Simulation summary

AlCrRh4Ga2 (P4/mmm, no. 123), at 3 GPa | r²SCAN | density of electronic states g(E) within roughly 0.4 eV on either side of the Fermi level: 0.449 states/eV per atom | highest spin magnetic moment among all atomic sites: 3.090 μ_B
Ge7Si4C3 (R3m), +0.8% biaxial strain in the (0001) plane | vdW-DF-cx | density of electronic states g(E) within roughly 0.4 eV on either side of the Fermi level: 0.084 states/eV per atom